Calculated properties

At the r²SCAN+D3(BJ)-ATM+SOC level, Cd3SSe2(010) [Cc] (19.1 Å film) shows an electron affinity χ of 4.51 eV.

At the BLYP level, Hf2GaN(11-20) [R-3m] (7.9 Å film) (remark: doubtful: it includes the strain energy of another functional's geometry) shows a surface formation energy of 1.48 J/m^2.

At the DFT-PBEsol level, InNO2 [P3121] shows a K_0 of 23 GPa.

According to DFT-PBEsol, neutral Rh on the Mn site (Rh_Mn) in ZrMnRh2 [P4/mmm] (32-atom cell, from the pure elements) (remark: not the ground state) has a defect formation energy of -0.32 eV.

At the HSE12 level, the (110) surface of La3Pd [Cmcm] (3.7 Å film) shows a computed band gap of 0.00 eV.

At the DFT-PBEsol level, Ba-site Lu (Lu_Ba) in B8 barium oxide (4.17% Lu) (remark: doubtful) shows a net spin magnetization integrated over the cell of 0.234 μB and a maximum site-projected spin moment of 0.005 μB.

At the HSE12 level, a neutral Ta vacancy (V_Ta) (6-fold site) in Ti3Ta3C4Si2 [P-3m1] (48-atom cell) shows an electronic DOS in a window of about ±0.4 eV centered on the Fermi energy of 0.218 states/eV per atom.

At the DFT-PBEsol level, the (10-10) surface of Nb2V3Fe [P63/mmc] (12.9 Å film) shows an electronic DOS in a window of about ±0.2 eV centered on the Fermi energy of 1.268 states/eV per atom.